First-principles data

rutile magnesium fluoride, +0.5% equibiaxial strain in (001) / PET-MAD-S 1.6+D3(BJ) (machine-learned potential) / E$_{strained}$ − E$_{unstrained}$ 0.347 meV atom⁻¹ / mean in-plane stress σ$_∥$ (positive = tensile) 1.023 GPa
tetragonal barium titanate (No. 99), -1.2% equibiaxial strain in (110) / PBE / E$_{strained}$ − E$_{unstrained}$ 2.879 meV atom⁻¹ / mean in-plane stress σ$_∥$ (positive = tensile) -2.976 GPa
Na$_2$CoGaO$_4$ (No. 12), +2.4% strain along the [010] axis, no transverse cell relaxation / PBEsol / E$_{strained}$ − E$_{unstrained}$ 5.349 meV atom⁻¹ / longitudinal stress in uniaxial tension (+) or compression (−) 7.158 GPa
CsRbZrF$_6$ (No. 164), uniaxial strain ∥ [1-100]: -0.75% / r2SCAN / E$_{strained}$ − E$_{unstrained}$ 0.162 meV atom⁻¹ / longitudinal stress in uniaxial tension (+) or compression (−) -0.246 GPa